r2SCAN predicts that CaRuSn(100) (space group P4/nmm) (film thickness 11.3 Å) has a DOS near EF (about ±0.2 eV) of 0.541 states/eV per atom. HSE06 predicts that Ag7Cu2 (space group P-3m1) has a DOS near EF (about ±0.2 eV) of 0.233 states/eV per atom. PBEsol gives Zr6GeSb2(10-10) (space group P-62m) (film thickness 13.0 Å) a DOS near EF (about ±0.2 eV) of 0.871 states/eV per atom. BLYP predicts that Mg4La5Al(110) (space group P4/mmm) (film thickness 10.9 Å) has a DOS near EF (about ±0.2 eV) of 1.006 states/eV per atom. r2SCAN+D3(BJ) gives a sheet of 1T'-WTe2 (space group P21/m) (3L) a DOS near EF (about ±0.2 eV) of 0.154 states/eV per atom. r2SCAN predicts that Ti3In2Se6(010) (space group C2/m) (film thickness 16.0 Å) has a DOS near EF (about ±0.2 eV) of 0.527 states/eV per atom. LDA predicts that Ni2B(111) (space group Fm-3m) (film thickness 8.3 Å) has a DOS near EF (about ±0.2 eV) of 0.346 states/eV per atom. PBEsol predicts that ZrMoN (space group P4/nmm) has a DOS near EF (about ±0.2 eV) of 0.443 states/eV per atom, an arithmetic mean of the Voigt and Reuss shear moduli of 144.8 GPa, a VRH-averaged elastic modulus E of 367.1 GPa, a single-crystal elastic constant C11 of 466.3 GPa, a single-crystal elastic constant C12 of 163.8 GPa and a single-crystal elastic constant C13 of 155.8 GPa. r2SCAN+SOC predicts that Sc5SbSe5(100) (space group C2/m) (film thickness 17.3 Å) has a DOS near EF (about ±0.2 eV) of 0.407 states/eV per atom. HSE03+SOC predicts that ScHf2Si2 (space group P4/mbm) has a DOS near EF (about ±0.2 eV) of 0.663 states/eV per atom. r2SCAN gives Zr3Al2O(001) (space group P4132) (film thickness 7.3 Å) a DOS near EF (about ±0.2 eV) of 0.623 states/eV per atom. PBEsol predicts that AuIn8(100) (space group I4/mmm) (film thickness 4.9 Å) (remark: doubtful) has a DOS near EF (about ±0.2 eV) of 0.737 states/eV per atom. HSE06 predicts that the (001) surface of RhPt8Al2 (space group C2/m) (11.8 Å film) has a DOS near EF (about ±0.2 eV) of 0.531 states/eV per atom. TM gives SrIr2As2 (space group I4/mmm) a DOS near EF (about ±0.2 eV) of 0.418 states/eV per atom. r2SCAN+D3(BJ) predicts that Mg2GaAl2(001) (space group P2/m) (film thickness 13.8 Å) has a DOS near EF (about ±0.2 eV) of 0.492 states/eV per atom. PBEsol predicts that Y3Au2Zn3(110) (space group Cmcm) (film thickness 8.1 Å) has a DOS near EF (about ±0.2 eV) of 0.798 states/eV per atom. r2SCAN+rVV10 predicts that CrMnAl2 (space group P4mm) has a DOS near EF (about ±0.2 eV) of 0.357 states/eV per atom and a mean magnitude of the group velocity on the Fermi surface of 3.044 10⁵ m/s. r2SCAN+rVV10 predicts that Sc2RhZn(110) (space group Fm-3m) (film thickness 11.5 Å) (remark: doubtful) has a DOS near EF (about ±0.2 eV) of 0.660 states/eV per atom. mBEEF gives MgYPt2(110) (space group Fm-3m) (film thickness 7.0 Å) (remark: doubtful) a DOS near EF (about ±0.2 eV) of 0.277 states/eV per atom. r2SCAN+D3(BJ)-ATM predicts that Ti2Nb3N5 (space group C2/m) has a DOS near EF (about ±0.2 eV) of 0.417 states/eV per atom. r2SCAN predicts that the (010) surface of Sc3As2S (space group Immm) (10.7 Å film) (remark: doubtful) has a DOS near EF (about ±0.2 eV) of 0.255 states/eV per atom. HSE06 predicts that a (110) film of Ti4RhAg (thickness ≈ 8 Å) (remark: doubtful: the cells may be in different spin or electronic states, so their differences needn't come from the stated change) has a DOS near EF (about ±0.2 eV) of 0.651 states/eV per atom. LDA gives a (110) film of RuB2 (approx. thickness 7 Å, Al instead of the outermost B) a DOS near EF (about ±0.2 eV) of 0.215 states/eV per atom. r2SCAN predicts that SrPtIn4(110) (space group Cmcm) (film thickness 8.8 Å) (remark: doubtful) has a DOS near EF (about ±0.2 eV) of 0.509 states/eV per atom.